DFT results

tetragonal CsInSe2 [I-4m2] | WC | energy of formation -0.98 eV/atom
tetragonal AlNb4 [I4/m] | PET-MAD-S 1.6 (machine-learned potential) | energy of formation -0.12 eV/atom
Hf4AgZnN2 [P-6m2] | r²SCAN | energy of formation -0.98 eV/atom
pyrite-type MgSe2 [Pa-3] | MS2 (remark: doubtful: it includes the strain energy of another functional's geometry) | energy of formation -0.97 eV/atom
cubic Sr3CaSO3 [Pm-3m] | GGA-PBEsol | energy of formation -2.41 eV/atom
Cu2In4SbAsTe4 [C222] | r²SCAN | energy of formation -0.34 eV/atom
trigonal GaAlAsN [P3m1] | PET-OMAD-S (machine-learned potential) | energy of formation -0.27 eV/atom
hexagonal Mg2In [P-62m] | vdW-DF2 | energy of formation -0.03 eV/atom
orthorhombic SrZnO2 [Cmcm] | r²SCAN | energy of formation -2.32 eV/atom
Mo2PtNi [Pmmm] | SCAN (remark: doubtful: it includes the strain energy of another functional's geometry) | energy of formation -0.21 eV/atom
tetragonal Ba4Ga4AlSi3 [I-42m] | MS0 (remark: doubtful: it includes the strain energy of another functional's geometry) | energy of formation -0.27 eV/atom
tetragonal NbPd3Zn2 [P4/mmm] | GAM | energy of formation -0.44 eV/atom
rhombohedral CuInAl3GaS8 [R3m] | GGA-PBEsol | energy of formation -0.89 eV/atom
tetragonal SrAg2Se2 [I4/mmm] | DFT-LDA | energy of formation -0.81 eV/atom
hexagonal InGaO3 [P63/mmc] | DFT-LDA | energy of formation -2.03 eV/atom
BaAu2SnS4 [I222] | GGA-PBEsol | energy of formation -0.76 eV/atom
tetragonal Zr8Co2FeNi [P422] | GGA-PBEsol | energy of formation -0.27 eV/atom
LaY5Al4 [P4/mmm] | HSE (remark: doubtful: it includes the strain energy of another functional's geometry) | energy of formation -0.38 eV/atom
monoclinic Sc2YN3 [P21/m] | r²SCAN | energy of formation -2.10 eV/atom
tetragonal PtRh4Ti5 [P4/mmm] | r2SCAN+rVV10 | energy of formation -0.79 eV/atom
tetragonal Ba2AuO4 [I4/mmm] | SevenNet-l3i5 (machine-learned potential) | energy of formation -1.59 eV/atom
tetragonal RbLiCaTe2 [I-4m2] | r²SCAN | energy of formation -1.42 eV/atom
rhombohedral RbLi2BiBr6 [R-3] | r²SCAN | energy of formation -1.55 eV/atom
cubic TiRuNiAl [F-43m] | PET-OMat-S (machine-learned potential) | energy of formation -0.68 eV/atom
monoclinic KNaH4N2 [Pm] | r²SCAN | energy of formation -0.39 eV/atom
tetragonal MgCuP [P4/nmm] | GGA-PBEsol | energy of formation -0.45 eV/atom
monoclinic RbKO2 [C2/c] | r²SCAN | energy of formation -1.14 eV/atom
KSbF6 [Fm-3m] | r²SCAN | energy of formation -2.78 eV/atom
rhombohedral SnMo3Se8 [R-3] | r²SCAN | energy of formation -0.32 eV/atom
rhombohedral NaIrSe2 [R3m] | PET-OMat-S (machine-learned potential) | energy of formation -0.58 eV/atom
monoclinic TlVBr6 [C2/m] | HSE (remark: doubtful: it relaxed to a cell whose proportions differ from the given one's by over 8%) | energy of formation -0.80 eV/atom
MgAg2GeS4 [I-42m] | r²SCAN | energy of formation -0.65 eV/atom